Calculated properties

compound; space group; theory; remark; electron effective mass m* [mₑ]
CsLiS2; Imm2; r²SCAN; doubtful: it relaxed to a cell whose proportions differ from the given one's by over 8%; 0.82
Ag2H6As2IBr; Pm; AM05; -; 0.33
SnB2TiS6; R-3; r²SCAN; -; 0.43
Cs2KLa3TeSe5; Cm; r²SCAN; doubtful; 0.64
Lu2TaNbO8; I-4; PBEsol; -; 2.92
CdAlInS4; I-4; r²SCAN; -; 0.28
GaSb4As5; Cm; r²SCAN+D4+SOC; doubtful; 0.59
CaSeO4; Pmn2_1; PBEsol; -; 0.60
Ca2CN2Cl2; C2/m; WC; -; 1.39
Ba2Cu2SSe2; C2/m; PBEsol; doubtful; 0.32
Ga2Al2P3Sb; P3m1; MN15-L; doubtful: the gap is so narrow that the bands may be inverted; 0.33
InAl5P6; P3m1; MGGAC; -; 0.37
Ge5Si7; P3m1; PBEsol; -; 0.27
Zr3Se4TeS; Cm; rVV10; doubtful: the gap is so narrow that the bands may be inverted; 0.50
PoSe2; C2/m; HSE06+D3(BJ); doubtful; 0.11
Zn2GeSiAs4; I-4; mBEEF; doubtful; 0.18
CuAgCdGeS2Te2; C2; mBJ; -; 0.15
CsKTe; F-43m; TASK; -; 0.39
Ca2OBrI; C2/m; r²SCAN+D4; -; 0.87
ordered Ga0.2Al0.8As; I-4m2; LDA; doubtful; 0.32
Cs3RbPd2TeSe3; P1; vdW-DF3-opt2; doubtful; 0.75
La2YF3Br6; C2/m; rVV10; -; 0.99
LiIrSe2; R-3m; r²SCAN; doubtful; 0.59
CsGaAsH; P3m1; TASK; -; 0.12
Cs4H4Se3S; Cm; PBEsol; -; 0.35
Ga2B2As3Sb; R3m; r²SCAN; doubtful: the gap is so narrow that the bands may be inverted; 0.12
NaAlSnTe4; I-4; r²SCAN; -; 0.52
CdTiTeO6; P312; PBEsol; -; 0.43
K2LiScI2Br4; I4/m; r²SCAN; doubtful; 2.70
YCuOTe; P4/nmm; PBEsol; -; 1.13
PbSi4C5; I-4; PBEsol; -; 0.34
AgCuF6; R-3; r²SCAN; doubtful; 2.13